Computed values

With DFT-PBEsol, we obtain for Cd3Zn2Se2Te3 (space group R3m) (-1.5% biaxial strain in the (0001) plane) a cell volume per atom of 28.6 Å^3/atom.
With MACE-MPA-0 (machine-learned potential), we obtain for RhGeO4 (space group #65) (uniaxial [010] strain of +2%) a cell volume per atom of 10.6 Å^3/atom.